Simulation summary

BaVO3 (C222_1) by r2SCAN+U -> mean Ba Bader volume 20.9 Å3, mean V Bader volume 7.0 Å3, mean O Bader volume 12.2 Å3
ScHf3Zr2N6 (C2/m) by r²SCAN -> second-order elastic constant C11 524 GPa, second-order elastic constant C12 123 GPa, second-order elastic constant C13 127 GPa, second-order elastic constant C22 475 GPa, second-order elastic constant C23 193 GPa, second-order elastic constant C33 461 GPa
Cs3Ta2S11 (P2_1/c) by r2SCAN+rVV10 shifted to the HSE06 gap -> refractive index extrapolated to infinite wavelength 2.23, electronic contribution to the dielectric constant 4.97, RI at 589 nm 2.37, optical anisotropy Δn in the long-wavelength limit 0.134, double refraction for 589 nm light 0.163, optical absorption edge at 1 μm⁻¹ (direct transitions only) 2.69 eV
Ti4FeCo (P4/mmm) by r²SCAN -> magnetisation μ0M 0.15 T, spin polarization at the Fermi level -3 %